First-principles data

PBE run on Au2HgGeS4 (I-42m) (remark: doubtful: it includes the strain energy of another functional's geometry) finished: enthalpy of formation = -0.1 eV per atom
PET-MAD-S 1.6+D3(BJ) (machine-learned potential) run on HgZnSeTe (R3m, #160) finished: enthalpy of formation = -0.4 eV per atom